Computed values

Calculations on Au4Mg3Y (P4/mmm) with r²SCAN yield a width of the hyperbolic region of 0.00 eV and a mean ε2 over 800–2500 nm (interband only, no Drude term) of 34. With r²SCAN, we obtain for In5MgSc2 (Amm2) a lightness in the CIE L*a*b* color space of 84, a CIELAB a* (+ red, − green) of 0.00, a CIELAB b* of 6 and a CIE 1976 a,b chroma of 6.